compound  system  method  net Bader charge on Al in the ground state [e]  change in Al Bader charge relative to the perfect crystal [e]
sapphire (alumina)  rhodium interstitial (Rh_i), charge -1, atom: Al with 5 O at 1.77 to 2.13 Å and 1 Rh at 2.20 Å, 2.1 Å from the defect  DFT (r2SCAN)  2.44  -0.07